DFT results

- Zn_Al point defect close to the interface of amorphous Al2O3 on amorphous InGa3Zn2O8, 5.2 Å from interface 1 in a-Al2O3, coordinated by 6 O: hybrid DFT (HSE06) (remark: one site in one model; this method missed its lab check) (0/-1) charge transition level above the VBM of amorphous InGa3Zn2O8 1.38 eV, energy from the 0/-1 transition level up to the amorphous InGa3Zn2O8 CBM 1.48 eV, (0/-1) charge transition level above the VBM of amorphous Al2O3 1.03 eV, energy from the 0/-1 transition level up to the amorphous Al2O3 CBM 4.41 eV
- interstitial O near the interface of amorphous HfO2 on amorphous InGa3Zn2O8, 1.1 Å into the amorphous InGa3Zn2O8 from interface 1, bonded to 1 Hf + 1 O at charge +2, bonded to 1 Ga + 1 Hf + 1 In at charge -2: HISS (remark: one site in one model; includes a wider rearrangement of the stack; not converged with the cell's size; the same calculation in HSE06 missed its lab check) (0/-2) charge transition level above the VBM of amorphous InGa3Zn2O8 2.25 eV